Calculated properties

We ran r2SCAN on MnAu8Ga2 [P-1] and found that its N(E_F) is 0.26 per eV per atom.

When Co3O2F4 [P-1] is calculated with r2SCAN+U, the N(E_F) is 0.045 per eV per atom.

We ran r2SCAN on tetragonal Pd5Cu2Bi [I4/mmm, #139] and found that its N(E_F) is 0.55 per eV per atom.

When monoclinic Ca3Np2PuN6 [C2/m, #12] is calculated with r2SCAN, the N(E_F) is 0.31 per eV per atom.

We ran r2SCAN on tetragonal Ca2YAl [P4mm, #99] and found that its N(E_F) is 0.65 per eV per atom.

We ran r2SCAN on orthorhombic SrCaAuGa [Amm2, #38] and found that its N(E_F) is 0.81 per eV per atom.

When Ti5GaAl2 [I4/mmm] is calculated with r2SCAN, the N(E_F) is 0.92 per eV per atom.

We ran r2SCAN on orthorhombic NbNiCu [Imm2, #44] and found that its N(E_F) is 0.53 per eV per atom.

We ran r2SCAN on monoclinic HfZr2Ni3PdAs4 [Pm, #6] and found that its N(E_F) is 0.13 per eV per atom.

When Ca3Mg2Au4 [C2/m] is calculated with r2SCAN, the N(E_F) is 0.50 per eV per atom.

We ran r2SCAN on hexagonal Mg3Au2In3 [P-62m, #189] and found that its N(E_F) is 0.32 per eV per atom.

We ran r2SCAN on ZnNb6Te8 [P-3] and found that its N(E_F) is 0.44 per eV per atom.

We ran r2SCAN on orthorhombic BaMg2Au [Cmcm, #63] and found that its N(E_F) is 0.57 per eV per atom.

We ran r2SCAN on rhombohedral Mg3Co7B2 [R-3m, #166] and found that its N(E_F) is 0.36 per eV per atom.

We ran r2SCAN on monoclinic Pd2Cu5Ag2 [C2/m, #12] and found that its N(E_F) is 0.28 per eV per atom.

When tetragonal ZrTa2Mn3 [P4/mmm, #123] is calculated with r2SCAN, the N(E_F) is 0.59 per eV per atom.

When trigonal MgHfPd2Ga2 [P-3m1, #164] is calculated with r2SCAN, the N(E_F) is 0.47 per eV per atom.

We ran r2SCAN on cubic CoIrCuSi [F-43m, #216] and found that its N(E_F) is 0.27 per eV per atom.

We ran r2SCAN on orthorhombic La3Pt5Al6 [Pmmn, #59] and found that its N(E_F) is 0.53 per eV per atom.

We ran r2SCAN on CaAg3Sb2 [Immm] and found that its N(E_F) is 0.14 per eV per atom.

When tetragonal ScTi2Co2 [I4/mmm, #139] is calculated with r2SCAN, the N(E_F) is 0.58 per eV per atom.

When tetragonal TaVMo [P4/nmm, #129] is calculated with r2SCAN, the N(E_F) is 1.03 per eV per atom.

When CrRh12Zn3 [P4/mmm] is calculated with r2SCAN, the N(E_F) is 0.99 per eV per atom.

When Ca2Pt3Si [P63/mmc] is calculated with r2SCAN, the N(E_F) is 0.50 per eV per atom.

We ran r2SCAN on tetragonal La2Ni4AlSi3 [P-4m2, #115] and found that its N(E_F) is 0.68 per eV per atom.

When hexagonal Sc5MgIn3 [P63/mcm, #193] is calculated with r2SCAN, the N(E_F) is 0.49 per eV per atom.

We ran r2SCAN on orthorhombic Ca2Zn4Al3 [Cmce, #64] and found that its N(E_F) is 0.34 per eV per atom.

When orthorhombic Mg5TiRh6 [Cmmm, #65] is calculated with r2SCAN, the N(E_F) is 0.41 per eV per atom.

When W2Rh5Pt [Amm2] is calculated with r2SCAN, the N(E_F) is 0.78 per eV per atom.

When tetragonal BaTaRuAs2 [I-4m2, #119] is calculated with r2SCAN, the N(E_F) is 0.55 per eV per atom.

We ran r2SCAN on tetragonal SmPdSb2 [P4/nmm, #129] and found that its N(E_F) is 0.59 per eV per atom.

When orthorhombic VRuIr2 [Ama2, #40] is calculated with r2SCAN, the N(E_F) is 0.75 per eV per atom.